Simulation summary

Q: What does PBEsol give for V_Sn-mediated Ge_Sn diffusion in tetragonal rutile tin dioxide (path: the lowest for long-range travel, charge -4) (remark: depends on the cell's size; not checked against measurements)?
A: The migration energy ΔEm is 2.60 eV.

Q: What does RPBE on r2SCAN geometries give for Ir diffusion via vacancies in AuAl2 (purple plague) (space group Fm-3m) (on the Al sublattice, in a pair with one Al vacancy) (remark: not checked against measurements; activation energies built on it missed their lab check)?
A: The activation energy for migration in three dimensions is 1.88 eV and the highest saddle-point energy for solute jumps, relative to the most stable solute–vacancy pair is 1.93 eV.

Q: What does HSE06 give for Mn interstitial migration in cubic boron arsenide (path: the lowest for long-range travel, charge +1) (remark: not checked against measurements)?
A: The migration energy ΔEm is 1.56 eV, the pressure derivative of the migration barrier, dE_m/dP is 5.2 Å3, the strain derivative of the migration barrier for biaxial strain in the (001) plane (tensile positive), minimum over orientations is -81 meV/%, the dE_m/dε for in-plane biaxial strain, (001) plane (ε > 0 in tension, max. over orientations) is -66 meV/%, the smallest signed change in migration barrier per unit tensile strain over all orientations, uniaxial stress along [110] is -126 meV/% and the highest change in migration barrier per unit tensile strain over all orientations, uniaxial stress along [110] is 46 meV/%.

Task: estimate the r2SCAN result for diffusion of the pair of substitutional Pd and a vacancy on Ni sites in bulk CsCl-type NiAl (remark: not checked against measurements).
Answer: activation barrier for migration 2.74 eV